First-principles data

SrLaIn (P6_3/mmc, #194) by PBEsol (remark: without LO-TO splitting) => top zone-centre optical mode 151 1/cm
CdZnSiO4 (P2/m) by WC (remark: doubtful: it includes the strain energy of another functional's geometry) => heat of formation -1.81 eV per atom
silver metaborate (AgBO2) (I-42d, #122) by TASK => calculated lowest direct band-gap energy E_dir 2.657 eV
CuGaSn2O6 (R3, #146), lead substitutional on gallium (Pb_Ga), 1/4 substitution by r2SCAN => DOS within ~0.4 eV of EF 0.592 states/eV per atom
SrCu2O2 (I4_1/amd, #141) by MACE-MPA-0 (machine-learned potential) => average volume per atom 15.1 Å³ per atom
(100)-oriented Ga5PAs4 surface (Imm2, #44), 6.0 Å thick film by r2SCAN => electron affinity χ 4.78 eV
Ta3MoSi2C6 (P3m1, #156), nitrogen substitutional on carbon (N_C) (site 5 of 6), 1/24 substitution by r²SCAN+SOC => DOS within ~0.4 eV of EF 0.369 states/eV per atom
(110)-oriented NaCaCoH6 surface (F-43m, #216), 9.8 Å thick film by r²SCAN+rVV10 => electron affinity χ 2.69 eV
(100)-oriented Fe6PtNi2 surface (C2/m, #12), 10.5 Å thick film by AM05 => magnetization M 2.04 μ_B/atom
CsRb4CuSb2 (R-3m, #166) by revM06 => calculated electronic band gap 2.45 eV
MoAl5 (C2/c), Mn substituting for Al (next to 9 Al and 3 Mo), 1 in 30 by PET-OMat-S (machine-learned potential) => substitutional energy 0.47 eV
(010)-oriented Ca2Cu2Ga surface (C2/c, #15), 11.1 Å thick film by r²SCAN+D3(BJ) => DOS within ~0.2 eV of EF 0.585 states/eV per atom
(100)-oriented Sc6Zr2O surface (C2/m, #12), 17.4 Å thick film by r2SCAN => average nearest-neighbor distance 2.580 Å, z_max − z_min of the slab's atomic positions 15.43 Å, minimum interatomic distance 2.176 Å
LaScNi10 (Pmmm, #47), neutral nickel-site vacancy (V_Ni) (site 2 of 5), 24 atoms/cell by r2SCAN => DOS within ~0.4 eV of EF 0.903 states/eV per atom, spin polarization near the Fermi level -50.24 %, total spin moment ms of the cell 6.986 μB, highest spin moment of any atom 0.593 μB
TaW2 (P63/mmc) by HSE06 => elastic constant C33 440.1 GPa, elastic constant C44 81.66 GPa, ν (Hill average) 0.333, vL (polycrystal) 4.870 km s⁻¹, shear sound speed (polycrystalline) 2.436 km s⁻¹, θD^el 314.8 K
NiCu5 (Amm2), neutral Cu-on-Ni antisite, 36-atom cell, Ni-rich by PBEsol => defect formation energy -0.10 eV